amorphous InGaZnO4 quenched at 270 K/ps, In atom (bonded to 5 O; 3.79 Å from the defect) at interstitial H (charge -1; as a hydroxyl; nearest metals Ga at 2.5 Å, Zn at 2.6 Å, Ga at 2.6 Å, In at 2.8 Å and Ga at 3.0 Å) by r2SCAN meta-GGA (remark: such values missed their lab check, which had only other elements; a learned potential made the glass; metals trap two of the electrons, and in HSE06 such forms are almost never as stable as charge +1; includes a lasting rearrangement of the glass) => quadrupole coupling C_Q of ¹¹⁵In 392 MHz, field-gradient asymmetry η 0.70